DFT results

Calculations on BeZn3SeTe2S (space group No. 25) with PBEsol yield a volume of 22.7 Å³/atom.
With r²SCAN, we obtain for ScAg5 (space group P4/mmm) a resistivity times mean free path, ρλ (along c) of 9.666 10⁻¹⁶ Ω m².
With r²SCAN, we obtain for GaAlP2 (space group No. 115) (remark: without LO-TO splitting) a top optical phonon of 440 cm-1.
With PBEsol, we obtain for Sc3InAl2N6 (space group P-3m1) an elastic Debye temperature of 770.0 K.
With SCAN, we obtain for Ag2In2GeO6 (space group C2/m) an energy of formation of -1.35 eV/atom.
With r²SCAN, we obtain for YLuInO2 (space group No. 107) a lowest optical phonon at the zone centre (negative if imaginary) of 56.69 cm⁻¹.
With PBEsol, we obtain for SrAu2As2 (space group No. 139) a bulk modulus of 81 GPa.
Calculations on Li2SiSe2S (space group No. 9) with r²SCAN (remark: doubtful) yield a mean electron mass of 1.13 m_e.
Calculations on Al4Se3SH4 (space group P1) with r2SCAN+D3(BJ) yield an energy of formation of -0.57 eV/atom.
With r²SCAN, we obtain for Pb2Sn2SeS2Te (space group No. 8) (remark: doubtful) a hole mass (harmonic mean over directions) of 0.127 m_e.
With r²SCAN, we obtain for AuPbCl3 (space group No. 6) a mean electron mass of 1.24 m_e.
Calculations on Ba2BiNbO6 (space group No. 148) (+1% biaxial strain parallel to (0001)) with PBEsol yield an energy relative to the unstrained cell of 2.215 meV/atom and a mean in-plane stress, positive in tension of 2.293 GPa.
Calculations on TiPt2Se5Te (space group No. 8) (external pressure of 3 GPa) with r2SCAN+D3(BJ) yield a longest distance from Te to its first shell of neighbours of 2.859 Å and a change in volume of -6.914 %.
With r²SCAN, we obtain for CsMgBeBr5 (space group P1) (on the lattice of CsMgBeCl5) a lowest optical phonon at the zone centre (negative if imaginary) of 47.92 cm⁻¹.
Calculations on IrZn2Ge (space group No. 194) with HSE06 yield a volume of 15.5 Å³/atom.
Calculations on Ti2Zn (space group No. 194) with LDA yield an energy of formation of -0.11 eV/atom.
Calculations on AlB2N2P (space group No. 119) with HSE06 yield a calculated smallest direct gap of 2.330 eV.
With PBEsol, we obtain for AlBAs2 (space group No. 160) (remark: without LO-TO splitting) a top optical phonon of 631 cm-1.
Calculations on HgO (space group P3221) (+4.5% biaxial strain in the (11-20) plane) with r2SCAN+rVV10 yield a calculated smallest direct gap of 1.855 eV.
With r²SCAN, we obtain for MgCu2GeSeTe3 (space group No. 8) (in the MgCu2SiSeTe3 lattice) a lowest optical phonon at the zone centre (negative if imaginary) of 48.13 cm⁻¹.
Calculations on In4Ga3AlAs8 (space group No. 115) with AK13 yield a mean electron mass of 0.08 m_e.
With PBEsol, we obtain for InGaPAs (space group Pmm2) a shear modulus (Hill average) of 36.49 GPa, a Young's modulus (Hill average) of 92.76 GPa, a Poisson's ratio (Hill average) of 0.271, a Vickers hardness (empirical estimate) of 5.510 GPa and a longitudinal speed of sound in a polycrystal of 4.805 km/s.
With vdW-DF3-opt1, we obtain for PbSi4C (space group No. 44) a density of states within about 0.2 eV of the Fermi level of 0.283 states/eV per atom.
With LDA, we obtain for RbAlBr6 (space group P1) (remark: doubtful: it includes the strain energy of another functional's geometry) an energy of formation of -1.33 eV/atom.